{"formula": "LaRhPt2Ga4", "sg": "R-3m", "xc": "r2SCAN", "ρ × λ (worst axis) [×10⁻¹⁶ Ω m²]": 37.3}
{"formula": "Y₂GeBr₂", "sg": "R-3m, No. 166", "xc": "r2SCAN+rVV10", "hole eff. mass (ab plane) [mₑ]": 0.73, "hole mass parallel to the c-axis [mₑ]": 17}
{"formula": "SiO2", "sg": "Pmmn", "xc": "r2SCAN", "average QTAIM atomic volume of Si [Å³]": 2.7, "average QTAIM atomic volume of O [Å³]": 18.7}
{"formula": "Li₂Sn(OH)₆·2H₂O", "sg": "P2₁/c, No. 14", "xc": "HSE06", "calculated smallest direct gap [eV]": 6.36, "calculated energy gap including spin-orbit interaction [eV]": 6.33, "calculated lowest direct bandgap including spin-orbit interaction [eV]": 6.36}
{"formula": "Mg2Pd3In", "sg": "P-3m1", "xc": "r2SCAN", "PDOS(EF) of palladium 4d orbitals per eV per atom of Pd": 0.22, "PDOS(EF) of indium 5s orbitals per eV per atom of In": 0.082, "PDOS(EF) of indium 5p orbitals per eV per atom of In": 0.62}
{"formula": "C₂H₉N₉O", "sg": "P-1, No. 2", "xc": "r2SCAN+rVV10", "Vzz at the O nucleus [×10²¹ V/m²]": 13.5, "η of the EFG at O": 0.54, "magnitude of CQ(O) [MHz]": 8.37, "highest O NQR frequency [MHz]": 2.39}
{"formula": "Cs2NaTiF6", "sg": "C2/m", "xc": "r2SCAN+U", "spontaneous magnetization [T]": 0.067}
{"formula": "Y₃RhPt₂Ga₂Sn", "sg": "Amm2, No. 38", "case": "119Sn Mössbauer spectrum", "xc": "r2SCAN", "Sn isomer shift δ (vs. CaSnO₃ or SnO₂) [mm/s]": 1.73, "nuclear quadrupole splitting of Sn [mm/s]": 0.54, "Vzz at the Sn nucleus [×10²¹ V/m²]": -6.47, "η of the EFG at Sn": 0.10}
{"formula": "MgAl₆O₁₀", "sg": "Cm, No. 8", "xc": "r2SCAN", "ΔE_hull [meV/atom]": 60, "cohesive energy per atom [eV atom⁻¹]": 6.27, "crystallographic density Dx [g/cc]": 3.62}
{"formula": "Co₈In", "sg": "I4/mmm, No. 139", "xc": "r2SCAN", "ρ × λ (worst axis) [×10⁻¹⁶ Ω m²]": 15.6, "transport spin polarisation [%]": 70}
{"formula": "Cr₂MnPd₉", "sg": "P4/mmm, No. 123", "xc": "r2SCAN", "Cr–Pd nearest-neighbor distance [Å]": 2.75, "Mn–Pd nearest-neighbor distance [Å]": 2.75, "dNN(Pd–Pd) [Å]": 2.75}
{"formula": "U₃ScSb₅", "sg": "P6₃/mcm, No. 193", "xc": "r2SCAN+rVV10", "PDOS(EF) of uranium 6d orbitals per eV per atom of U": 0.18, "PDOS(EF) of uranium 5f orbitals per eV per atom of U": 0.95, "PDOS(EF) of scandium 3d orbitals per eV per atom of Sc": 0.58, "PDOS(EF) of antimony 5s orbitals per eV per atom of Sb": 0.015, "PDOS(EF) of antimony 5p orbitals per eV per atom of Sb": 0.22}